DFT results

Ba4Bi2N (I4/mmm) | r2SCAN+rVV10 | shear modulus 16.9 GPa | Young's modulus 43.7 GPa | Poisson ratio 0.29 | density 6.24 g/cm³ | hydrostatic bulk modulus 35.3 GPa | universal anisotropy index 0.29
MoW2 (Fmmm, No. 69) | r²SCAN | shear modulus 150 GPa | Young's modulus 387 GPa | Poisson ratio 0.29 | density 16.2 g/cm³ | hydrostatic bulk modulus 304 GPa | universal anisotropy index 0.07
β-barium hexafluorozirconate | r²SCAN | shear modulus 27.1 GPa | Young's modulus 71.2 GPa | Poisson ratio 0.32 | density 4.74 g/cm³ | hydrostatic bulk modulus 54.5 GPa | universal anisotropy index 4.3
BiCo2F9 (C2, No. 5) | r2SCAN+U | shear modulus 19.8 GPa | Young's modulus 46.6 GPa | Poisson ratio 0.18 | density 5.03 g/cm³ | hydrostatic bulk modulus 19.3 GPa | universal anisotropy index 4.2